Crystal & Space group & Theory & Cell volume per atom [Å³/atom] \\
\hline
orthorhombic Ti$_{3}$Am$_{2}$K$_{2}$O$_{10}$ & No. 42 & r²SCAN & 13.0 \\
ThU8O18 & P-1 & r2SCAN+U & 13.8 \\
rhombohedral SnY$_{3}$Li$_{3}$S$_{8}$ & No. 166 & r²SCAN & 21.5 \\
cubic Co$_{4}$ZnCu$_{3}$O$_{12}$ & No. 204 & r2SCAN+U & 8.7 \\
Mg2PtAl3 & P63/mmc & r²SCAN & 16.9 \\
tetragonal Sn$_{2}$Cs$_{3}$Cl$_{7}$ & No. 139 & r2SCAN+rVV10 & 35.5 \\
hexagonal BiAuAg$_{6}$ & No. 187 & r²SCAN & 18.8 \\
CuFeF6 & R-3 & r2SCAN+U & 11.9 \\
tetragonal BiSn$_{2}$Ca & No. 123 & r2SCAN+rVV10 & 27.7 \\
Ca2P2S6 & P21/c & r²SCAN & 22.2 \\
tetragonal Sn$_{2}$InCa$_{3}$ & No. 123 & r²SCAN & 28.4 \\
CaIrZn11 & C2/m & r²SCAN & 15.4 \\
monoclinic SnMgGe$_{2}$O$_{6}$ & No. 15 & r²SCAN & 14.3 \\
trigonal Au$_{2}$PtSb$_{6}$ & No. 162 & r2SCAN+rVV10 & 25.4 \\
triclinic K$_{2}$Fe(TeO$_{4}$)$_{2}$·2H$_{2}$O & No. 2 & r2SCAN+U & 13.7 \\
orthorhombic VFeCs$_{2}$S$_{4}$ & No. 70 & r2SCAN+rVV10 & 29.0 \\